- adsorbate-free TiN(100), one impact of a neutral 25 eV Cl atom, 0° incidence (along the surface normal), flight line 1.08 Å from N at the top and 1.12 Å from Ti 0.2 Å beneath the top, slab temperature 0 K, depth = distance below the highest host atom, negative if above: r2SCAN molecular dynamics (remark: the total energy wasn't well conserved; one trajectory, not a mean) gain in potential energy (at 224.3 fs) 11.97 eV, gain in potential energy (at 350.3 fs) 6.88 eV
- rearranged form of amorphous HfO2 with F, then modified (added HF: 1.7 per nm²), recoil ejection of HfF5 from the surface, kick along the outward normal to the group HfF5 as a whole with ligands that it shared with its neighbours, which has 1 Hf-O and 4 F-Hf bonds to the surface and whose Hf lies 1.84 Å below the highest atom, 1.19 nm² cell at 0 K, one trajectory after a recoil of 10.25 eV: r2SCAN molecular dynamics (remark: may be off, as the trajectory didn't conserve energy well; a learned potential made the glass) gain in potential energy (at 20.8 fs) 1.71 eV, gain in potential energy (at 43.3 fs) 3.42 eV, gain in potential energy (at 71.8 fs) 4.75 eV, gain in potential energy (at 103.3 fs) 5.16 eV, gain in potential energy (at 140.8 fs) 5.38 eV, gain in potential energy (at 184.3 fs) 5.93 eV
- reconstructed adsorbate-free β-Si3N4(0001), one impact of a neutral 50 eV Ar atom, at 75° polar incidence onto a 0 K slab, trajectory passing 1.55 Å from N 0.5 Å below the top and 1.64 Å from Si 0.9 Å below the top, depths measured from the host's highest atom, positive downward, negative above: r2SCAN molecular dynamics (remark: one trajectory, not a mean) gain in potential energy (at 25.9 fs) -0.02 eV, gain in potential energy (at 30.1 fs) -0.02 eV, gain in potential energy (at 52 fs) 5.07 eV, gain in potential energy (at 74 fs) 6.20 eV, gain in potential energy (at 97.4 fs) 5.61 eV, gain in potential energy (at 125.3 fs) 3.94 eV
- α-quartz (SiO2) (0001) with 9.7 geminal SiOH/nm², 6.3 OH/nm² replaced by Cl, recoil ejection of SiCl2 from the surface, single trajectory, recoil energy 27.9 eV, whole SiCl2 group kicked along the outward surface normal, 2 Si–O bonds to the surface, group's Si atom 3.86 Å below the topmost atom, 1.44 nm² cell, 0 K: r2SCAN molecular dynamics gain in potential energy (at 7.34 fs) 2.41 eV, gain in potential energy (at 14.81 fs) 5.35 eV, gain in potential energy (at 22.57 fs) 7.90 eV, gain in potential energy (at 32.3 fs) 10.70 eV, gain in potential energy (at 44.27 fs) 13.29 eV, gain in potential energy (at 54.77 fs) 14.46 eV
- Si(100)-(2×1), with one F on each dimer atom, one impact of a neutral 25 eV Kr atom, incident along the normal, aimed at a point 0.1 Å from the highest Si atom, on a line that passes 0.59 Å from F 1.5 Å above the top and 0.10 Å from Si at the top, slab at 0 K, depths below the host's highest atom, negative above it: r2SCAN molecular dynamics (remark: one trajectory, not a mean) gain in potential energy (at 69.9 fs) 8.59 eV, gain in potential energy (at 180.5 fs) 17.82 eV, gain in potential energy (at 303.5 fs) 13.90 eV, gain in potential energy (at 411.5 fs) 12.60 eV, gain in potential energy (at 519.5 fs) 11.35 eV, gain in potential energy (at 561.5 fs) 10.54 eV
- bare Mo(110), one impact of a neutral 25 eV H atom, incident along the normal, on a line that passes 0.87 Å from Mo at the top and 0.84 Å from Mo 2.1 Å below the top, slab at 0 K, depths below the host's highest atom, negative above it: r2SCAN molecular dynamics (remark: one trajectory, not a mean; leaves out the loss to the electrons, which may be larger) gain in potential energy (at 0.1 fs) -0.73 eV, gain in potential energy (at 1 fs) -1.85 eV, gain in potential energy (at 1.9 fs) -2.41 eV, gain in potential energy (at 2.8 fs) 1.42 eV, gain in potential energy (at 3.8 fs) 4.86 eV, gain in potential energy (at 4.7 fs) -1.11 eV
- initially bare W(110), then modified (added H: 10.6 per nm²), recoil ejection of W from the surface, kick along the outward normal to the W atom, which has 10 W-W and 3 W-H bonds to the surface and lies 1.06 Å below the highest atom, 0.85 nm² cell at 0 K, one trajectory after a recoil of 11.64 eV: r2SCAN molecular dynamics gain in potential energy (at 16.19 fs) 1.42 eV, gain in potential energy (at 31.59 fs) 3.07 eV, gain in potential energy (at 48.81 fs) 4.69 eV, gain in potential energy (at 70.35 fs) 6.52 eV, gain in potential energy (at 94.55 fs) 8.03 eV, gain in potential energy (at 125.14 fs) 9.20 eV
- 4H-SiC(0001) with one H on each top Si atom, one impact of a neutral 25 eV Ar atom, impinging along the normal, aimed 0.1 Å from the highest Si, with the line 0.10 Å from an H atom 1.5 Å over the top and 0.10 Å from an Si atom in the top level, surface at 0 K, depths below the host's highest atom (above it negative): r2SCAN molecular dynamics (remark: one trajectory, not a mean) gain in potential energy (at 1.2 fs) -0.01 eV, gain in potential energy (at 7.1 fs) 0.12 eV, gain in potential energy (at 13 fs) 1.07 eV, gain in potential energy (at 19 fs) 5.09 eV, gain in potential energy (at 22.4 fs) 8.08 eV, gain in potential energy (at 26.5 fs) 5.60 eV
- initially bare Al(110), then modified (added O: 1.1 per nm²), recoil ejection of O from the surface, kick along the outward normal to the O atom, which has 3 O-Al bonds to the surface and is outermost, 0.90 nm² cell at 0 K, one trajectory after a recoil of 9.075 eV: r2SCAN molecular dynamics gain in potential energy (at 64.16 fs) 7.50 eV, gain in potential energy (at 82.97 fs) 7.78 eV
- bare Ru(0001), one impact of a neutral 25 eV Kr atom, incident along the normal, on a line that passes 0.77 Å from Ru at the top and 1.30 Å from Ru 2.0 Å below the top, slab at 0 K, depths below the host's highest atom, negative above it: r2SCAN molecular dynamics (remark: one trajectory, not a mean) gain in potential energy (at 1.3 fs) -0.05 eV, gain in potential energy (at 9.8 fs) -0.06 eV, gain in potential energy (at 18.4 fs) 0.06 eV, gain in potential energy (at 27 fs) 0.93 eV, gain in potential energy (at 36.1 fs) 7.73 eV, gain in potential energy (at 40.6 fs) 12.90 eV